| Crystal | System | Theory | Remark | Result |
|---|---|---|---|---|
| a free-standing (011) film of 5 cation layers cut from polar orthorhombic (Pca21) HfO2 | polar axis c, bare | r²SCAN+rVV10 | not checked against measurements | average metal–oxygen bond distance for O bonded to 2 cations at the negatively poled surface 2.00 angstrom; mean atoms-in-molecules (AIM) charge per O atom bonded to 2 cations at the negative (P−) polar face -1.24 e; average metal–oxygen bond distance for O bonded to 3 cations at the negatively poled surface 2.11 angstrom; mean atoms-in-molecules (AIM) charge per O atom bonded to 3 cations at the negative (P−) polar face -1.31 e |
| slab model of the orthorhombic Pbcn Hf0.5Zr0.5O2 (011) surface (free-standing, 12 cation layers) | orientation given in the axes of a 4.9 × 5.7 × 5.2 Å cell, Hf planes alternating with Zr planes, both faces clean | r²SCAN+rVV10 | not checked against measurements | average metal–oxygen bond distance for O bonded to 2 cations on the side with the lower vacuum level 1.98 angstrom; average Bader charge of O bonded to 2 cations at the surface with the lower vacuum level -1.25 e; average metal–oxygen bond distance for O bonded to 3 cations on the side with the lower vacuum level 2.07 angstrom; average Bader charge of O bonded to 3 cations at the surface with the lower vacuum level -1.32 e |